Task: estimate the r²SCAN+rVV10 result for BaAu2InSe4 [I222].
Answer: modulus of the gold nuclear quadrupole coupling e²Qq/h 302 MHz and highest pure quadrupole resonance frequency of gold 151 MHz

Q: What does r²SCAN with HSE06 band edges give for O incorporated on the N sublattice in SiN2 [Pa-3] (in equilibrium with the host's decomposition products)?
A: The formation energy at the VBM for charge state +1 is 0.61 eV.

Task: estimate the r²SCAN+rVV10 result for SnAu2BaSb [I-4m2].
Answer: principal EFG component V_zz at the Au site -12.8 ×10²¹ V/m² and electric field gradient asymmetry η at the gold nucleus 0.26

Task: estimate the r²SCAN+rVV10 result for OsTlHCl6 [Cm].
Answer: electric field gradient asymmetry η at the thallium nucleus 0.40, principal EFG component V_zz at the Os site 29.0 ×10²¹ V/m², electric field gradient asymmetry η at the osmium nucleus 0.75, modulus of the osmium nuclear quadrupole coupling e²Qq/h 602 MHz and highest pure quadrupole resonance frequency of osmium 328 MHz

Task: estimate the r²SCAN result for Cr2MnRu [P4mm].
Answer: Curie temperature 1960 K, magnetic transition temperature from mean-field theory (MFT) 2840 K, Curie–Weiss temperature -2950 K, spin-wave bandwidth 767 meV, stiffness constant D in the magnon dispersion E = Dq² 1620 meV Å² and exchange stiffness constant 37 pJ/m

Q: What does r²SCAN + spin-orbit coupling give for electrons in the conduction band of C4H10CaN2O10 [C2/c] (remark: The electrons are so heavy that they may hop rather than move in bands, which the calculation assumes)?
A: The Seebeck coefficient at 300 K and a carrier concentration of 1e+21 cm⁻³ is -117 μV K⁻¹.

Q: What does r²SCAN give for Zn5Pt6Hf [Cmmm]?
A: The principal EFG component V_zz at the Hf site is -13.5 ×10²¹ V/m², the electric field gradient asymmetry η at the hafnium nucleus is 0.37, the modulus of the hafnium nuclear quadrupole coupling e²Qq/h is 1099 MHz and the highest pure quadrupole resonance frequency of hafnium is 232 MHz.

Task: estimate the r²SCAN + spin-orbit coupling result for electrons in the conduction band of Ge5Si11 [P1] (remark: The undoped crystal's own electrons and holes change the coefficient by 10 μV/K or more up to 10¹⁹ per cm³ at 900 K, and the second set's often at heavier doping and lower temperature too. Those values hang on the gap, and on giving electrons and holes the same relaxation time. r2SCAN usually makes a gap too narrow. HSE06 gives these bands a gap of 1.03 eV).
Answer: max. power factor/τ (T = 900 K) 67 ×10¹⁰ W/(m K² s)

Task: estimate the HSE06 result for Sr2LaWN4 [Pmn21].
Answer: calculated direct band gap 0.41 eV and calculated band-gap energy (incl. SOC) 0.37 eV

Q: What does HSE06 give for a C interstitial defect in amorphous O-Sr-Ti (20 at.% Sr and 20 at.% Ti, balance O) (mean of the individual site values) (remark: this method missed its lab check; a learned potential made the glass)?
A: The E_t − E_V, vertical transition -4 → -3 is 2.56 eV and the energy separation from the vertical -4 → -3 level up to the conduction band edge is 2.22 eV.

Q: What does r²SCAN give for CaN [C2/m]?
A: The one-dimensional r.m.s. amplitude of vibration of calcium atoms at 298 K is 0.084 Å and the one-dimensional r.m.s. amplitude of vibration of nitrogen atoms at 298 K is 0.097 Å.

Q: What does r²SCAN + spin-orbit coupling give for strontium ferrate(IV) (SrFeO3) [C222_1]?
A: The magnetocrystalline anisotropy K is 0.056 MJ/m³ and the MCA energy is 0.021 meV per magnetic atom.

Q: What does r²SCAN+rVV10 give for NpEr3K3S8 [R-3m] (remark: 4f levels left out)?
A: The E_form (SOC) is -2.119 eV/atom.

Task: estimate the r²SCAN result for the 197Au Mössbauer spectrum of Ca2Rh3Au [R-3m].
Answer: Mössbauer quadrupole splitting of gold -3.47 mm/s, principal EFG component V_zz at the Au site -32.7 ×10²¹ V/m² and electric field gradient asymmetry η at the gold nucleus 0.00

Q: What does r²SCAN + spin-orbit coupling give for FeTiHf [Imma]?
A: The Hf orbital magnetic moment (spin quantization axis along b) is -0.016 μ_B, the Ti orbital magnetic moment (spin quantization axis along b) is -0.049 μ_B, the Hf orbital magnetic moment (spin quantization axis along c) is -0.031 μ_B, the Ti orbital magnetic moment (spin quantization axis along c) is -0.036 μ_B and the Fe orbital magnetic moment (spin quantization axis along c) is 0.050 μ_B.

Task: estimate the r²SCAN+rVV10 result for the Mössbauer hyperfine parameters of 197Au in Sn3AuP [P2_1/m].
Answer: Mössbauer quadrupole splitting of gold -1.67 mm/s, principal EFG component V_zz at the Au site -15.5 ×10²¹ V/m² and electric field gradient asymmetry η at the gold nucleus 0.29

Task: estimate the r²SCAN + spin-orbit coupling result for W2MoSe4S2 [P3m1].
Answer: hole-band spin splitting 470 meV

Q: What does r²SCAN + spin-orbit coupling give for Mn2Pd9As [P4/mmm]?
A: The magnetocrystalline anisotropy K is -0.22 MJ/m³ and the MCA energy is -0.12 meV per magnetic atom.

Task: estimate the r²SCAN result for LaTa3O9 [Pnma] (at 300 K).
Answer: 4ph percentage of the scattering rate of heat-carrying modes 7 and off-diagonal contribution to lattice thermal conductivity in percent 33

Task: estimate the r²SCAN result for a neutral Ga vacancy in silver gallate (AgGaO2) [Pna2_1] (Ga-rich conditions).
Answer: formation energy before geometry optimization 9.81 eV

Q: What does r²SCAN give for BaSr3Ca3 [R-3]?
A: The partial DOS of Ba 5d states at E_F per eV and Ba atom is 0.64, the partial DOS of Sr 4d states at E_F per eV and Sr atom is 0.35 and the partial DOS of Ca 3d states at E_F per eV and Ca atom is 0.26.

Q: What does r²SCAN give for Na3B3O7H2 [Pnma] (300 K)?
A: The cutoff frequency for 50% of the phonon heat transport is 67 cm⁻¹.

Task: estimate the r²SCAN result for Ga2AuPd [P2_1/m].
Answer: electric field gradient asymmetry η at the palladium nucleus 0.46, principal EFG component V_zz at the Au site -6.41 ×10²¹ V/m² and electric field gradient asymmetry η at the gold nucleus 0.76

Q: What does r²SCAN with HSE06 band edges give for Nb on Zr's site in CuInZrSe3 [Cmcm]?
A: The (-/0) defect level above the top of the valence band is 0.57 eV and the (-/0) defect level below the bottom of the conduction band is 0.22 eV.

Task: estimate the r²SCAN+rVV10 result for IrS4 [P2_1/c].
Answer: lowest bulk plasmon energy 21.43 eV and bandwidth of hyperbolic dispersion 0.00 eV

Q: What does HSE06 give for Cr2CeTlO8 [C2/m]?
A: The maximum absolute local magnetic moment on Ce (atomic-sphere integration) is 0.95 μ_B.

Q: What does r²SCAN + spin-orbit coupling give for ZrMn3Na4Se8 [R-3m]?
A: The Mn orbital magnetic moment (spin quantization axis along c) is 0.019 μ_B, the Zr orbital magnetic moment (spin quantization axis along c) is 0.005 μ_B and the μ_orb of Mn (spins ∥ a) is 0.018 μ_B.

Task: estimate the r²SCAN+rVV10 result for the Mössbauer hyperfine parameters of 189Os in OsY6I10 [P-1].
Answer: quadrupole coupling eQV_zz at the Os site 73.28 mm/s, principal EFG component V_zz at the Os site 103 ×10²¹ V/m² and electric field gradient asymmetry η at the osmium nucleus 0.03

Task: estimate the r²SCAN result for Ni3RuPt [P-1].
Answer: electric field gradient asymmetry η at the ruthenium nucleus 0.47, principal EFG component V_zz at the Pt site -3.15 ×10²¹ V/m² and electric field gradient asymmetry η at the platinum nucleus 0.62

Task: estimate the r²SCAN+rVV10 result for Ba2PdPtBi4 [Amm2].
Answer: principal EFG component V_zz at the Pt site -3.32 ×10²¹ V/m² and electric field gradient asymmetry η at the platinum nucleus 0.11

Q: What does r²SCAN + spin-orbit coupling give for Na3LaMn3O3(AsO4)3 [P63/m]?
A: The Mn orbital magnetic moment (spin quantization axis along c) is -0.005 μ_B.

Task: estimate the HSE06 + spin-orbit coupling result for holes in Cd4HgSe5 [R3m].
Answer: max. power factor/τ (T = 300 K) 3.3 ×10¹⁰ W/(m K² s), max. power factor/τ (T = 600 K) 12 ×10¹⁰ W/(m K² s) and max. power factor/τ (T = 900 K) 24 ×10¹⁰ W/(m K² s)